First-principles data

* the reaction Ru(PF2)2(PF3)2* → Ru(PF2)(PF3)2* + PF2* on Ru(0001): r2SCAN+rVV10//rev-vdW-DF2 (remark: this method puts whole depositions too far uphill) reaction energy for separately adsorbed reactants and products 0.21 eV
* the reaction cyclo[C(CHC)CHCHCHCH]* → CHCHCHCHCCHC* on Ir(111): r2SCAN+rVV10//rev-vdW-DF2 (remark: not checked against measurements) reaction energy for separately adsorbed reactants and products -0.06 eV